{"compound": "FeZnPBr", "space_group": "Pm", "method": "PBE", "net magnetic moment μ [μB per atom]": 0.00}
{"compound": "Zr₂Co₁₂AlSn₁₁", "space_group": "P6̄m2, hexagonal", "method": "PBE", "net magnetic moment μ [μB per atom]": 0.00}
{"compound": "Mn₂FeCo", "space_group": "P4/mmm, tetragonal", "system": "-1% uniaxial strain along [001]", "method": "SCAN", "net magnetic moment μ [μB per atom]": 1.79}
{"compound": "Sr₄MnRe₂O₁₂", "space_group": "R3m, rhombohedral", "method": "PBE+U", "net magnetic moment μ [μB per atom]": 0.26}
{"compound": "FePtNi₆", "space_group": "Fm3̄m, cubic", "system": "+2% biaxial strain in the (111) plane", "method": "PBE", "net magnetic moment μ [μB per atom]": 0.87}
{"compound": "HfTi₄Cr₂N₇", "space_group": "R3m, rhombohedral", "method": "r2SCAN", "net magnetic moment μ [μB per atom]": 0.33}
{"compound": "FeNbSe₄", "space_group": "P2/m, monoclinic", "method": "LDA", "net magnetic moment μ [μB per atom]": 0.13}
{"compound": "MnFePt₆", "space_group": "P4/mmm, tetragonal", "method": "r2SCAN+rVV10", "net magnetic moment μ [μB per atom]": 1.18}
{"compound": "VSnTe₄", "space_group": "P2/m, monoclinic", "system": "on the lattice of VPtTe4", "method": "vdW-DF-cx", "net magnetic moment μ [μB per atom]": 0.17}
{"compound": "SrMnBi2", "space_group": "I-4m2", "system": "+2.25% uniaxial strain along [110], other dimensions held", "method": "PBE", "net magnetic moment μ [μB per atom]": 0.00}
{"compound": "GdRuNiSi₂", "space_group": "I4̄m2, tetragonal", "system": "+0.75% uniaxial strain along [001]", "method": "r2SCAN", "net magnetic moment μ [μB per atom]": 1.45}
{"compound": "TiCr₂NbO₈", "space_group": "Cmmm, orthorhombic", "system": "at 4 GPa", "method": "PBE", "net magnetic moment μ [μB per atom]": 0.42}
{"compound": "AgCrAs₂O₇", "space_group": "C2, monoclinic", "method": "r2SCAN", "net magnetic moment μ [μB per atom]": 0.27}
{"compound": "Zr₃VO₈", "space_group": "Pm3̄m, cubic", "method": "PBE+U", "net magnetic moment μ [μB per atom]": 0.09}
{"compound": "Sr₄WFe₃O₁₂", "space_group": "P4/mmm, tetragonal", "method": "PBEsol", "net magnetic moment μ [μB per atom]": 0.54}
{"compound": "MoCo₂", "space_group": "Fd3̄m, cubic", "system": "+1.5% uniaxial strain along [001], other dimensions held", "method": "BLYP", "net magnetic moment μ [μB per atom]": 0.46}